thermal ALD of cobalt on a Co(0001) surface from Co(iPr-amd)2 (iPr-amd = N,N'-diisopropylacetamidinate) followed by O3, doses: 10 Pa for 2 s then 100 Pa for 10 s, with 5 s purges, iPr-amd: N,N'-diisopropylacetamidinate by a mean-field microkinetic model on RPBE//rev-vdW-DF2 (worse than guessing on published processes) (remark: this model missed its lab check; the growth of metal is probably false, as such processes give oxides; the precursor already loosens a ligand as it lands; the model has no sink for the precursor's carbon, so any that stays limits growth; the precursor may be bound too weakly, as this method favours another spin; saturation is unsure, as dense layers rebuild the surface; no growth of Co, with solid Co3O4 favoured; that may be false, as this functional puts deposition too far uphill) => net Co growth per cycle (100 °C) 0.00 atoms/nm², net Co growth per cycle (200 °C) 0.00 atoms/nm², net Co growth per cycle (300 °C) 0.00 atoms/nm², net Co growth per cycle (400 °C) 0.00 atoms/nm²